Calculated properties

## monoclinic Ge₂Hf₃Ni₄Si₂ in C2/m, No. 12, Ga_Si, 1-in-6 replacement
HSE06 results
DOS near EF (about ±0.4 eV): 0.256 states/eV per atom

## tetragonal V₃W in P4/mmm, No. 123
r²SCAN results
DOS near EF (about ±0.4 eV): 1.304 states/eV per atom

## trigonal GaGeY in P3m1, No. 156, neutral V_Ge, 24 atoms per supercell
HSE06 results
DOS near EF (about ±0.4 eV): 0.284 states/eV per atom

## hexagonal Mg₁₄SnY in P6̄m2, No. 187, neutral V_Mg (next to 10 Mg and 2 Sn), 32 atoms per supercell
rMS-RPBEl results
DOS near EF (about ±0.4 eV): 0.512 states/eV per atom